Computed values

At the r2SCAN level, ZrMoN2 in P63/mmc shows a bulk modulus B0 of 289 GPa.
According to r2SCAN+rVV10, mitrofanovite Pt3Te4 in R-3m has a bulk modulus B0 of 65 GPa.
According to r2SCAN, Hf3NiS6 in P31m has a bulk modulus B0 of 64 GPa.
At the r2SCAN+rVV10 level, Cd9Te7Se2 in F-43m shows a bulk modulus B0 of 38 GPa.
At the r2SCAN level, dinickel germanide (Ni2Ge) in P-62m shows a bulk modulus B0 of 184 GPa.
According to r2SCAN+rVV10, ordered Cs0.5Li0.5Zn6Al in Amm2 has a bulk modulus B0 of 51 GPa.
According to r2SCAN, Pb2RhRuSc4 in P4/mmm has a bulk modulus B0 of 87 GPa.
According to r2SCAN, barium manganese tantalate (Ba3MnTa2O9) in P-3m1 has a bulk modulus B0 of 148 GPa.